First-principles data

formula	space group	case	method	remark	defect formation energy [eV]
CuPt-ordered GaP0.5As0.5	R3m	neutral gallium on the phosphorus site, supercell size: 28 atoms, reference: pure elements	DFT-PBE	doubtful: it includes the strain energy of another functional's geometry	2.5